Relaxed structures from a DFT study of the reaction Zn-O + H2S → Zn-SH + H-O of one molecule with one Zn-O bond in amorphous InGaZnO4

They can include metastable forms, forms that only their symmetry keeps from distorting, and reference structures, such as a clean host or a free molecule. Many lattices were held, and may come from another functional. Learned potentials proposed many of the starting structures, and made any amorphous part.

A cell of the film with the gas or its products, at a minimum along the reaction's path (15 Ga, 2 H, 15 In, 60 O, 1 S and 15 Zn atoms), relaxed in r2SCAN+rVV10:
108
Lattice="11.1948 -0.2622 -0.1347 -0.2633 10.8024 -0.077 -0.1299 -0.0784 10.6733" pbc="T T T"
O 1.199 3.977 0.007
O 5.087 0.583 0.065
O -0.128 9.95 0.118
O 10.236 1.806 0.173
O 7.851 10.17 0.167
O 7.184 2.736 0.325
O 9.478 7.558 0.286
O 3.884 3.003 0.351
Ga 0.123 7.436 0.633
Zn 8.422 1.242 0.718
Zn 6.349 9.011 0.727
Ga 9.418 9.348 0.724
Ga 3.19 8.176 0.789
Ga 5.545 6.073 0.888
Zn 8.292 6.205 0.869
Zn 0.445 0.947 1.031
In 10.57 3.882 1.048
Zn 2.798 4.633 0.981
O 3.744 6.406 0.997
In 3.477 1.039 1.374
O 1.561 8.115 1.611
O 4.661 8.951 1.59
O 5.636 4.54 1.829
O 6.775 7.284 1.76
O -0.1 6.103 1.946
O 8.622 4.673 1.965
Ga 7.213 3.438 2.112
O 9.538 9.884 2.487
O 8.45 1.829 2.589
O 2.988 10.434 2.805
O 0.895 1.114 2.896
O 2.492 4.68 2.903
O 10.986 3.219 2.962
Zn 10.212 1.246 3.246
O 3.356 2.278 3.22
In 1.561 6.655 3.269
Ga 4.352 9.108 3.419
O 6.142 2.686 3.473
Ga 1.556 3.021 3.472
Zn 1.2 10.137 3.51
In 4.589 4.123 3.623
Zn 9.837 5.315 3.572
Ga 6.944 7.041 3.598
O 8.771 7.117 3.864
Ga 9.727 8.708 3.883
O 3.241 7.713 4.077
O 0.346 8.523 4.124
O 6.178 5.572 4.389
O 5.012 10.59 4.391
Ga 3.87 0.945 4.472
O 5.829 8.224 4.467
In 7.765 2.117 4.632
O 0.399 5.789 4.845
O 8.843 4.153 4.872
O 9.865 1.533 5.184
O 2.331 0.007 5.331
O 1.276 3.026 5.334
O 3.681 4.786 5.436
Zn 10.502 3.35 5.5
O 9.438 9.58 5.478
In 4.305 6.866 5.736
Zn 0.446 7.57 5.884
O 7.619 0.533 6.031
O 4.085 1.929 6.021
In 6.046 9.714 6.034
In 7.409 5.102 6.056
O 6.665 3.101 6.271
In 1.714 4.834 6.394
Ga 2.533 9.652 6.618
Ga 9.549 0.45 6.707
O 2.19 6.838 6.705
In 2.077 1.674 6.759
O 10.024 6.955 6.764
O 4.183 8.847 6.827
Ga 9.059 8.461 6.898
In 4.695 3.693 7.007
O 5.552 5.817 7.105
O 7.234 8.269 7.127
O 0.937 9.038 7.371
Ga 6.976 1.71 7.527
O -0.135 4.292 7.491
O 0.238 1.258 7.846
O 2.665 3.377 7.904
O 8.78 1.818 7.963
O 8.038 5.436 7.989
O 2.935 0.14 8.098
O 6.247 0.077 8.127
O 9.254 9.893 8.095
In 10.089 5.643 8.368
Zn 6.543 6.871 8.484
Zn 1.802 7.55 8.476
O 5.876 2.906 8.681
Zn 7.408 9.717 8.846
In 10.487 2.565 8.891
S 3.659 5.561 8.955
In 4.334 9.96 9.01
In 0.658 10.401 8.986
H 4.058 6.802 9.304
Zn 7.481 4.12 9.449
O 5.843 8.483 9.528
H 2.479 5.582 9.624
O 0.427 6.818 9.604
Zn 2.275 2.719 9.679
O 2.761 8.724 9.757
O 9.469 4.24 9.869
O 6.647 5.764 10.207
Ga 5.357 2.281 10.346
O 1.864 0.979 10.513

A cell of the film after the reaction (15 Ga, 2 H, 15 In, 60 O, 1 S and 15 Zn atoms), relaxed in r2SCAN+rVV10:
108
Lattice="11.1948 -0.2622 -0.1347 -0.2633 10.8024 -0.077 -0.1299 -0.0784 10.6733" pbc="T T T"
O 5.099 0.585 0.05
O -0.1 9.969 0.119
O 10.282 1.844 0.164
O 9.521 7.573 0.221
O 7.89 10.197 0.152
O 7.205 2.741 0.306
O 3.89 2.973 0.351
Ga 0.143 7.404 0.615
Zn 8.447 1.255 0.713
Zn 6.376 9.073 0.725
Ga 9.445 9.351 0.707
Ga 3.23 8.245 0.812
Zn 3.092 4.749 0.867
Ga 5.63 6.14 0.906
Zn 8.337 6.246 0.853
Zn 0.449 0.937 1.053
In 10.465 3.878 1.079
O 3.873 6.548 1.185
In 3.501 1.02 1.386
O 1.574 8.073 1.586
O 4.703 9.067 1.593
O 5.616 4.54 1.761
O 6.851 7.351 1.756
O -0.129 6.096 1.943
O 8.596 4.706 1.961
Ga 7.198 3.459 2.086
O 9.547 9.88 2.475
O 8.483 1.866 2.568
O 2.518 4.661 2.782
O 2.955 10.409 2.784
O 0.903 1.115 2.909
O 11.012 3.213 2.937
O 3.379 2.265 3.236
In 1.593 6.626 3.237
Zn 10.223 1.239 3.254
O 6.144 2.686 3.433
Ga 1.587 3.03 3.435
Ga 4.339 9.132 3.419
Zn 1.209 10.145 3.548
In 4.604 4.138 3.607
Zn 9.84 5.374 3.593
Ga 6.959 7.076 3.595
O 8.784 7.14 3.879
Ga 9.754 8.719 3.883
O 3.221 7.744 4.08
O 0.363 8.524 4.14
O 6.225 5.553 4.292
O 4.992 10.605 4.404
Ga 3.891 0.993 4.539
O 5.815 8.229 4.459
In 7.761 2.139 4.614
O 0.421 5.797 4.825
O 8.855 4.163 4.852
O 9.854 1.535 5.178
O 1.279 3.023 5.299
O 2.353 0.005 5.36
O 3.679 4.799 5.4
Zn 10.511 3.346 5.458
O 9.448 9.59 5.474
In 4.27 6.888 5.731
Zn 0.497 7.58 5.913
O 7.599 0.539 5.992
In 7.392 5.104 6.013
In 6.042 9.71 6.028
O 4.086 1.986 6.077
O 6.627 3.122 6.242
In 1.707 4.821 6.374
Ga 9.526 0.435 6.69
O 2.22 6.801 6.705
O 10.028 6.957 6.731
Ga 2.525 9.634 6.655
In 2.057 1.673 6.756
O 4.188 8.853 6.844
Ga 9.058 8.459 6.887
O 5.586 5.862 7.02
In 4.652 3.809 7.094
O 7.234 8.267 7.105
Ga 6.922 1.722 7.478
O -0.162 4.271 7.472
O 0.995 8.947 7.454
O 0.226 1.222 7.847
O 8.726 1.791 7.942
O 2.583 3.38 7.888
O 8.025 5.417 7.96
O 6.236 0.081 8.105
O 2.939 0.157 8.11
O 9.234 9.887 8.084
In 10.063 5.641 8.318
Zn 6.521 6.874 8.453
Zn 2.002 7.324 8.593
O 5.877 2.917 8.675
In 10.425 2.522 8.834
Zn 7.408 9.731 8.83
In 4.343 9.947 9.003
In 0.734 10.37 9.006
S 3.587 5.529 9.149
Zn 7.474 4.133 9.433
H 4.396 6.58 9.379
O 5.872 8.5 9.531
O 0.461 6.632 9.63
Zn 2.326 2.724 9.657
O 9.485 4.226 9.846
O 2.733 8.78 9.788
H 0.972 4.938 10.116
O 6.704 5.801 10.203
Ga 5.374 2.274 10.334
O 1.85 1.053 10.532
O 1.094 4.081 10.605

A cell of the film after the reaction (15 Ga, 2 H, 15 In, 60 O, 1 S and 15 Zn atoms), relaxed in r2SCAN+rVV10:
108
Lattice="11.1948 -0.2622 -0.1347 -0.2633 10.8024 -0.077 -0.1299 -0.0784 10.6733" pbc="T T T"
O 5.15 0.505 -0.008
O -0.152 10.061 0.06
O 10.155 1.801 0.183
O 7.842 10.182 0.182
O 7.206 2.758 0.281
O 4.132 2.951 0.313
Ga 0.144 7.58 0.528
O 9.508 7.629 0.548
Zn 8.384 1.234 0.739
Zn 6.315 9.066 0.726
Zn 2.124 5.145 0.77
Ga 5.353 6.18 0.781
Zn 8.185 6.312 0.837
Ga 9.445 9.451 0.757
Zn 0.504 1.073 0.935
H 4.597 3.717 0.865
Ga 3.15 8.428 0.868
In 10.417 3.879 0.999
In 3.615 0.97 1.388
O 0.352 5.985 1.506
O 3.723 6.772 1.45
O 5.48 4.548 1.631
O 1.462 8.348 1.621
O 4.65 9.286 1.599
O 6.655 7.323 1.719
Ga 7.181 3.513 2.037
O 8.59 4.773 1.95
O 9.55 9.978 2.526
O 8.427 1.91 2.568
O 2.442 4.678 2.714
O 0.858 1.231 2.833
O 10.911 3.349 2.936
O 2.912 10.471 2.856
Zn 10.179 1.258 3.213
O 3.349 2.296 3.153
In 1.609 6.77 3.192
O 6.107 2.792 3.375
Ga 1.503 3.075 3.376
Ga 4.333 9.162 3.441
In 4.491 4.183 3.498
Ga 6.909 7.068 3.54
Zn 1.097 10.217 3.477
Zn 9.838 5.236 3.666
O 8.75 7.104 3.766
Ga 9.694 8.703 3.858
O 0.314 8.574 4.119
O 3.155 7.868 4.187
O 6.159 5.578 4.308
O 5.798 8.251 4.418
O 5.221 -0.155 4.502
Ga 3.783 0.98 4.454
In 7.702 2.134 4.564
O 0.423 5.905 4.729
O 8.819 4.121 4.91
O 9.85 1.475 5.145
O 2.246 0.067 5.325
O 1.229 3.034 5.268
O 3.628 4.819 5.312
O 9.333 9.546 5.449
Zn 10.418 3.239 5.606
In 4.246 6.883 5.739
Zn 0.475 7.635 5.908
O 7.582 0.56 5.97
O 4.013 1.976 5.984
In 7.344 5.136 6.009
In 6.045 9.723 6.004
O 6.627 3.117 6.188
In 1.653 4.849 6.254
O 9.976 6.933 6.64
Ga 2.534 9.685 6.551
Ga 9.522 0.403 6.674
In 2.032 1.718 6.765
O 2.235 6.75 6.764
O 4.182 8.872 6.825
In 4.668 3.717 6.917
Ga 8.965 8.405 6.858
O 7.136 8.188 7.037
O 5.421 5.77 7.106
Ga 7.012 1.743 7.448
O -0.136 4.3 7.444
O 1.031 8.985 7.367
O 0.271 1.215 7.892
O 8.825 1.85 7.863
O 2.717 3.442 7.898
O 7.974 5.498 7.928
O 2.985 0.18 8.04
O 9.142 9.858 8.031
O 6.263 0.137 8.129
In 10.051 5.654 8.285
Zn 6.382 6.866 8.465
O 5.926 2.94 8.598
Zn 1.958 7.409 8.579
H 3.155 4.816 8.702
In 10.518 2.557 8.9
Zn 7.385 9.736 8.858
In 4.335 9.911 8.924
In 0.853 10.346 9.017
Zn 7.437 4.198 9.395
O 0.246 7.082 9.444
O 5.852 8.516 9.513
Zn 2.384 2.786 9.73
S 3.361 5.772 9.654
O 9.403 4.27 9.797
O 2.659 8.909 9.811
Ga 5.515 2.093 10.158
O 6.596 5.814 10.201
O 2.016 1.014 10.546
O 0.86 3.69 10.482

A cell of the film with the gas or its products, at a minimum along the reaction's path (15 Ga, 2 H, 15 In, 60 O, 1 S and 15 Zn atoms), relaxed in r2SCAN+rVV10:
108
Lattice="10.7623 0.0658 0.0979 0.0632 10.8061 0.1781 0.0955 0.1814 10.9394" pbc="T T T"
In 1.507 4.723 0.159
In 10.001 1.961 0.274
O 7.614 8.423 0.295
O 2.874 10.641 0.391
O 3.533 2.462 0.522
O 8.564 0.448 0.751
O 6.363 2.42 0.873
O 0.115 6.244 0.936
In 3.874 6.649 0.879
O 10.76 9.072 0.954
Ga 4.109 0.83 1.12
Ga 9.437 5.076 1.317
O 10.686 3.631 1.42
Zn 7.442 7.045 1.53
O 5.949 5.772 1.605
O 5.62 10.587 1.604
O 2.857 4.922 1.761
O 0.133 0.922 1.922
In 1.557 10.129 1.94
O 2.083 8.112 2.245
H 4.589 9.082 2.293
Zn 3.404 3.062 2.52
O 8.223 3.844 2.501
Ga 6.875 2.578 2.618
O 8.886 6.385 2.645
O 3.171 1.002 2.721
Zn 10.778 7.575 2.651
In 9.138 10.691 2.902
S 4.54 7.92 2.979
O 7.571 9.166 3.2
Zn 5.423 5.172 3.305
H 5.879 7.972 3.254
In 0.057 2.558 3.356
O 5.266 3.127 3.404
Zn 6.18 10.478 3.529
O 7.405 1.128 3.62
Zn 2.079 5.212 3.593
O 1.934 3.256 3.949
Ga 8.485 5.12 3.964
O 10.061 9.042 4.016
O 0.951 6.613 4.226
Zn 2.306 8.126 4.236
O 3.866 5.404 4.313
O 1.667 10.041 4.29
Ga 3.131 0.249 4.392
O 9.942 1.005 4.502
O 9.971 4.232 4.562
O 4.738 10.095 4.647
O 6.828 5.009 4.809
Ga 8.23 8.599 4.851
Zn 5.58 3.475 5.339
O 8.881 6.843 5.325
Zn 8.131 1.175 5.543
Ga 10.795 10.216 5.452
O 6.504 8.033 5.577
Zn 2.418 2.876 5.839
Ga 10.676 6.837 5.824
O 3.413 7.963 5.821
O 3.162 1.105 5.95
Zn 3.923 6.004 6.036
O 8.745 9.931 6.137
Ga 5.029 9.033 6.176
Zn 9.911 3.982 6.449
O 6.606 2.294 6.519
In 7.167 6.29 6.538
O 0.548 8.288 6.582
O 4.134 3.473 6.66
O 9.036 2.292 6.918
O 6.072 10.439 6.923
O 0.582 10.752 7.042
O 0.923 3.105 7.063
In 4.844 1.302 7.205
O 10.641 5.678 7.226
O 5.304 6.035 7.418
O 2.622 5.752 7.564
O 8.189 4.834 7.671
In 2.455 7.81 7.73
Ga 7.644 3.068 8.016
In 7.686 9.793 8.039
In 10.536 1.546 8.129
Ga 1.248 4.603 8.131
O 4.338 8.774 8.068
O 7.568 7.636 8.334
Ga 10.846 9.361 8.281
In 4.379 4.432 8.523
O 3.764 0.997 8.898
In 9.284 6.085 9.043
O 9.467 10.418 9.028
O 6.137 3.337 9.136
In 5.606 7.42 9.068
O 1.702 9.131 9.197
O 2.563 3.791 9.392
O 10.3 7.853 9.409
O 8.762 2.465 9.548
Zn 3.521 9.922 9.624
O 10.867 4.787 9.693
O 6.634 10.752 9.691
O 0.845 1.545 9.818
Ga 2.645 1.956 9.984
O 4.965 5.724 10.145
Zn 7.255 1.491 10.432
O 2.404 6.829 10.378
Ga 0.866 7.864 10.67
O 4.843 8.553 10.719
O 8.304 5.539 10.871
Zn 9.262 9.734 10.883
In 6.473 4.489 10.972
Ga 6.258 9.69 11.149

A cell of the film with the gas or its products, at a minimum along the reaction's path (15 Ga, 2 H, 15 In, 60 O, 1 S and 15 Zn atoms), relaxed in r2SCAN+rVV10:
108
Lattice="10.7623 0.0658 0.0979 0.0632 10.8061 0.1781 0.0955 0.1814 10.9394" pbc="T T T"
In 1.574 4.744 0.154
In 9.985 1.976 0.256
Ga 6.112 9.41 0.293
O 2.815 10.733 0.32
O 3.569 2.496 0.518
O 8.629 0.373 0.724
O 7.613 8.435 0.723
O 6.457 2.312 0.877
O 0.155 6.298 0.965
In 3.615 6.965 1.028
O 10.796 9.056 1.006
Ga 4.108 0.835 1.089
O 10.746 3.67 1.326
Ga 9.515 5.103 1.264
Zn 7.279 6.669 1.398
O 5.582 10.576 1.601
O 2.853 5.01 1.803
O 6.341 5.016 1.847
O 0.115 1.001 1.931
In 1.555 10.208 1.924
O 2.342 8.255 2.207
H 7.549 8.857 2.389
Zn 3.365 3.065 2.526
Ga 6.85 2.738 2.616
O 8.854 6.319 2.613
Zn 10.609 7.616 2.644
O 3.102 0.95 2.658
O 8.535 3.565 2.691
S 5.324 7.458 2.763
In 9.132 10.873 2.934
O 7.528 9.354 3.254
In 10.647 2.756 3.432
O 5.193 2.994 3.446
Zn 5.228 5.202 3.369
H 4.8 8.55 3.423
Zn 6.037 10.683 3.513
O 7.344 1.185 3.621
Zn 1.977 5.186 3.603
O 1.831 3.216 3.879
Ga 8.458 5.083 3.951
O 9.963 9.103 3.979
O 0.934 6.715 4.133
Zn 2.382 8.131 4.127
Ga 3.076 0.22 4.333
O 1.605 10.014 4.27
O 9.913 1.067 4.528
O 3.712 5.071 4.484
O 4.618 9.903 4.476
O 10.057 4.458 4.639
O 6.827 4.959 4.837
Ga 8.217 8.631 4.896
Zn 5.494 3.47 5.337
O 8.852 6.894 5.323
Ga 10.762 10.247 5.434
Zn 8.075 1.23 5.535
O 6.521 8.075 5.621
O 3.418 7.898 5.719
O 3.205 1.137 5.837
Zn 2.416 2.916 5.765
Ga 10.658 6.81 5.756
Zn 3.89 5.979 6.053
Ga 4.995 9.028 6.136
O 8.704 9.982 6.137
O 6.595 2.308 6.513
Zn 9.893 4.016 6.478
In 7.145 6.281 6.529
O 0.479 8.29 6.561
O 4.099 3.437 6.745
O 9.029 2.328 6.914
O 5.994 10.469 6.859
O 0.928 3.133 7.043
O 0.572 10.755 7.024
In 4.808 1.355 7.198
O 10.635 5.732 7.229
O 5.282 6.027 7.417
O 2.608 5.786 7.608
In 2.386 7.846 7.627
O 8.167 4.847 7.696
Ga 7.618 3.068 8.012
O 4.272 8.766 7.99
In 7.61 9.789 8.01
In 10.53 1.56 8.099
Ga 1.232 4.62 8.131
Ga 10.78 9.379 8.261
O 7.491 7.649 8.388
In 4.337 4.469 8.568
O 3.719 0.999 8.859
In 9.259 6.113 9.034
O 9.41 10.431 9.008
O 6.068 3.297 9.083
In 5.495 7.402 9.065
O 1.645 9.121 9.155
O 2.533 3.791 9.412
O 10.173 7.932 9.485
O 8.708 2.461 9.553
O 0.114 4.819 9.599
Zn 3.476 9.938 9.574
O 6.648 10.608 9.747
O 0.815 1.576 9.785
Ga 2.629 1.941 9.999
O 4.979 5.751 10.252
O 2.383 6.87 10.361
Zn 7.3 1.352 10.46
Ga 0.836 7.879 10.641
O 4.75 8.61 10.655
In 6.426 4.342 10.894
O 8.299 5.519 10.869
Zn 9.249 9.641 10.874

A cell of the film after the reaction (15 Ga, 2 H, 15 In, 60 O, 1 S and 15 Zn atoms), relaxed in r2SCAN+rVV10:
108
Lattice="10.7623 0.0658 0.0979 0.0632 10.8061 0.1781 0.0955 0.1814 10.9394" pbc="T T T"
In 1.688 4.716 0.141
In 9.894 2.084 0.293
Ga 6.126 9.343 0.324
O 2.935 10.814 0.3
O 3.325 2.588 0.568
O 8.587 0.41 0.735
O 7.66 8.412 0.739
O 6.027 2.127 0.926
O 0.112 9.091 0.865
O 0.29 6.424 0.991
Ga 4.266 1.016 1.071
Ga 9.66 5.278 1.095
In 3.581 7.05 1.073
O 10.745 3.765 1.341
Zn 7.287 6.607 1.373
O 5.479 10.429 1.626
O 6.393 4.892 1.791
O 2.884 5.087 1.827
O 0.087 1.039 1.93
In 1.638 10.322 1.892
O 2.308 8.31 2.254
H 7.645 8.784 2.346
O 3.17 0.952 2.634
Ga 6.724 2.55 2.624
Zn 3.27 3.047 2.556
O 8.442 3.277 2.625
O 8.873 6.195 2.564
Zn 10.776 7.732 2.646
S 5.356 7.373 2.771
In 9.112 10.895 2.946
Zn 5.138 5.089 3.227
O 7.584 9.275 3.223
In 10.613 2.761 3.421
O 5.122 2.966 3.467
H 4.823 8.424 3.481
Zn 6.023 10.49 3.484
Zn 1.973 5.228 3.601
O 7.262 1.049 3.659
Ga 8.349 4.863 3.741
O 1.781 3.256 3.87
O 10.003 9.143 3.974
O 0.942 6.734 4.165
Zn 2.384 8.202 4.187
Ga 3.123 0.26 4.328
O 1.624 10.09 4.258
O 3.7 5.049 4.481
O 4.588 9.858 4.514
O 9.874 1.104 4.579
O 9.884 4.352 4.64
O 6.804 4.952 4.756
Ga 8.24 8.645 4.909
Zn 5.514 3.507 5.327
O 8.866 6.953 5.363
Ga 10.774 10.278 5.4
Zn 8.073 1.218 5.594
O 6.528 8.115 5.627
Zn 2.478 2.999 5.723
O 3.254 1.212 5.805
Ga 10.647 6.81 5.772
O 3.423 7.904 5.756
Zn 3.897 5.992 6.029
Ga 5.009 9.048 6.185
O 8.735 9.994 6.154
In 7.147 6.263 6.436
O 6.661 2.347 6.467
Zn 9.794 3.964 6.493
O 0.511 8.242 6.611
O 4.136 3.475 6.732
O 6.01 10.512 6.897
O 0.941 3.169 6.979
O 0.667 10.689 6.982
In 4.838 1.422 7.217
O 9.045 2.264 7.212
O 10.58 5.681 7.213
O 5.299 6.034 7.377
O 2.595 5.784 7.586
O 8.1 4.837 7.7
In 2.422 7.845 7.667
In 10.787 1.53 8.01
O 4.319 8.758 8.022
In 7.635 9.801 8.027
Ga 7.558 3.074 8.077
Ga 1.204 4.642 8.124
Ga 10.787 9.363 8.26
O 7.53 7.659 8.361
In 4.331 4.484 8.565
O 3.582 1.022 8.758
O 5.931 3.127 9.039
In 9.238 6.171 8.966
O 9.449 10.47 9.01
In 5.552 7.349 9.065
O 1.676 9.158 9.163
O 2.504 3.779 9.351
O 10.204 7.952 9.494
O 0.129 4.911 9.634
Zn 3.551 9.964 9.568
O 0.732 1.641 9.826
O 6.635 10.567 9.775
Ga 2.583 1.926 10.019
O 8.328 2.84 9.978
O 5.133 5.643 10.199
O 2.452 6.877 10.335
Zn 7.2 1.299 10.536
Ga 0.905 7.939 10.612
O 4.78 8.545 10.65
In 6.602 4.202 10.829
O 8.334 5.639 10.828
Zn 9.285 9.678 10.886

A cell of the film with the gas or its products, at a minimum along the reaction's path (15 Ga, 2 H, 15 In, 60 O, 1 S and 15 Zn atoms), relaxed in r2SCAN+rVV10:
108
Lattice="10.9419 -0.1545 -0.3054 -0.1543 10.8275 0.1585 -0.3011 0.157 10.7519" pbc="T T T"
Zn 7.035 0.847 -0.075
In 5.403 5.47 0.157
O 1.714 9.161 0.482
O 0.352 3.499 0.628
Zn 5.499 8.642 0.71
Ga 2.91 0.064 0.816
O 1.668 6.043 0.929
O 8.86 7.257 0.944
In 10.378 1.13 1.053
O 4.275 7.079 1.147
O 3.002 2.052 1.23
Ga 8.293 9.044 1.247
O 4.424 10.224 1.339
O 6.293 1.813 1.379
O 9.824 9.954 1.366
Ga 4.728 2.834 1.511
O 9.127 3.094 1.614
O 1.445 0.18 1.998
O 4.861 4.654 2.161
O 6.789 9.024 2.344
In 0.586 8.983 2.423
In 3.043 5.963 2.522
In 0.048 4.129 2.627
Zn 7.711 2.55 2.699
Ga 9.027 6.643 2.729
In 5.707 0.099 2.786
In 2.307 1.954 3.228
O 7.257 6.413 3.176
O 0.159 2.113 3.278
O 4.538 2.061 3.348
O 2.064 7.678 3.302
O 9.931 8.136 3.331
O 2.097 4.246 3.433
O 10.106 5.382 3.436
O 7.436 0.843 3.6
Ga 5.878 5.168 3.659
Ga 6.587 8.019 3.943
O 6.958 3.751 4.008
O 4.899 6.796 4.064
S 2.982 10.566 4.101
Zn 3.582 8.395 4.215
O 5.411 9.362 4.548
In 10.692 1.738 5.037
In 5.66 2.524 5.04
H 1.47 9.738 5.027
H 3.713 0.191 5.063
O 4.607 4.422 5.234
Zn 9.815 8.763 5.19
O 9.539 10.652 5.18
Ga 8.047 0.526 5.356
O 2.01 1.966 5.39
Zn 10.308 5.607 5.367
O 7.757 8.116 5.426
O 8.734 2.312 5.476
In 2.442 4.034 5.606
O 6.174 0.646 5.91
Zn 4.249 6.5 5.91
O 0.954 9.614 5.853
O 0.289 4.064 5.978
O 8.464 5.333 6.141
Ga 4.997 9.802 6.349
O 10.533 7.262 6.366
O 3.659 8.36 6.352
O 2.437 5.976 6.473
Ga 8.288 3.615 6.654
Ga 7.537 6.805 6.678
In 1.87 0.406 6.931
O 3.926 0.149 7.112
O 6.534 3.138 7.062
In 1.636 7.925 7.054
O 5.777 6.345 7.218
Zn 5.207 4.484 7.304
O 8.26 0.344 7.473
O 0.242 1.554 7.456
O 3.546 3.548 7.586
Zn 6.598 1.3 7.745
O 5.992 9.078 7.739
Zn 0.204 3.513 7.814
O 9.291 3.285 8.19
Zn 2.637 5.219 8.33
Zn 10.164 7.231 8.358
O 8.138 7.304 8.363
Zn 9.65 1.263 8.5
O 1.561 9.612 8.462
Ga 5.155 7.649 8.632
In 7.846 9.433 8.733
O 1.121 6.812 9.004
Ga 3.934 10.629 9.088
O 5.432 1.108 9.199
Zn 4.031 2.535 9.151
O 1.35 4.082 9.221
O 3.891 6.355 9.195
O 9.847 9.03 9.16
O 4.068 8.928 9.65
O 2.805 0.899 9.73
O 9.648 5.632 9.8
Ga 0.409 10.113 9.836
Ga 7.938 6.536 10.136
O 0.163 1.042 10.172
O 8.53 1.578 10.221
O 6.199 7.383 10.205
In 8.705 3.669 10.272
O 7.049 4.912 10.335
Zn 1.502 2.538 10.426
Ga 0.478 5.314 10.368
In 2.471 7.667 10.436
O 4.292 3.762 10.538
O 6.978 9.909 10.592

A cell of the film after the reaction (15 Ga, 2 H, 15 In, 60 O, 1 S and 15 Zn atoms), relaxed in r2SCAN+rVV10:
108
Lattice="10.9419 -0.1545 -0.3054 -0.1543 10.8275 0.1585 -0.3011 0.157 10.7519" pbc="T T T"
Zn 7.203 0.866 -0.174
In 5.354 5.475 0.091
O 7.341 9.725 0.138
O 1.663 9.228 0.461
Zn 5.657 8.679 0.568
O 8.727 1.801 0.655
O 0.272 3.584 0.723
Ga 2.84 0.03 0.861
O 1.59 6.147 0.901
O 8.775 7.146 0.863
O 9.964 9.729 1.072
In 10.504 0.872 1.192
O 4.21 7.164 1.228
O 6.134 1.876 1.26
O 2.854 1.991 1.272
Ga 4.583 2.861 1.516
O 4.297 10.061 1.457
Ga 8.393 8.878 1.564
O 8.885 4.33 1.77
O 4.736 4.703 2.144
Zn 7.72 2.73 2.363
In 0.494 8.726 2.384
In 2.885 5.836 2.491
Ga 8.896 6.169 2.513
O 6.701 9.014 2.454
O 1.405 10.837 2.512
In 5.817 0.195 2.626
In -0.035 4.163 2.745
Zn 3.923 8.405 2.786
O 7.159 6.387 3.045
O 9.561 8.159 3.093
O 2.104 7.698 3.207
In 2.265 1.89 3.278
O 4.432 2.041 3.342
O -0.036 2.112 3.292
O 7.547 1 3.382
O 2.036 4.149 3.453
O 10.411 5.686 3.501
Ga 5.806 5.224 3.624
H 2.627 10.431 3.803
O 6.913 3.764 3.855
Ga 6.71 7.981 4.047
O 4.957 6.999 4.056
S 3.83 10.079 4.342
H 1.739 9.283 4.868
In 5.682 2.592 4.98
O 6.324 9.57 5.014
Ga 7.812 0.271 5.059
In 10.538 1.627 5.081
O 4.571 4.477 5.14
Zn 9.744 8.596 5.069
O 1.937 1.86 5.308
O 7.991 7.633 5.349
O 9.403 10.496 5.291
Zn 10.279 5.575 5.424
In 2.416 4.017 5.616
O 1.146 9.514 5.604
O 8.625 2.084 5.713
Zn 4.165 6.777 5.768
O 6.201 0.835 5.975
O 0.266 3.968 5.983
O 10.601 7.281 6.325
O 8.599 5.168 6.404
O 2.452 6.006 6.407
Ga 5.057 9.913 6.426
In 1.942 0.314 6.754
Ga 7.557 6.634 6.771
Ga 8.261 3.459 6.856
O 3.832 8.334 6.912
O 6.441 3.255 7.092
In 1.666 7.927 7.067
O 3.96 0.268 7.166
Zn 5.104 4.599 7.195
O 5.744 6.402 7.162
O 0.296 1.46 7.438
O 3.474 3.592 7.556
Zn 6.441 1.418 7.785
Zn 0.174 3.473 7.831
O 6.035 9.27 7.899
Zn 2.579 5.269 8.321
Zn 10.135 7.318 8.286
Zn 9.755 1.156 8.39
O 9.317 3.141 8.382
O 8.136 7.36 8.377
O 1.583 9.657 8.393
Ga 4.992 7.761 8.475
O 7.979 0.683 8.643
O 9.872 9.224 8.862
O 1.086 6.867 9
In 7.804 9.436 8.975
Ga 3.868 10.694 9.129
Zn 3.992 2.605 9.157
O 1.283 4.119 9.235
O 3.813 6.401 9.225
O 5.332 1.186 9.332
O 9.612 5.657 9.687
O 4.045 9.004 9.726
O 2.692 0.886 9.8
Ga 0.434 10.189 9.77
O 6.95 4.847 10.124
Ga 7.844 6.496 10.055
O 6.107 7.37 10.104
O 0.096 1.087 10.259
In 8.757 3.766 10.411
Ga 0.411 5.372 10.359
In 2.454 7.725 10.417
Zn 1.426 2.603 10.463
O 4.005 3.843 10.577
